Calculations on the reaction GeH2(g) → GeH2* (addition to dangling bonds; the Ge atom bridges the two sites) at two bonded surface atoms (bare Ge and bare Ge) on H-terminated Ge(110) except at the reaction site (A = 1.36 nm² per surface cell) with r²SCAN+rVV10 yield a bond length r(Ge–Ge) in the reaction product (shorter of two bonds created) of 2.44 Å and a product Ge-Ge bond distance (longer of the two bonds formed) of 2.44 Å.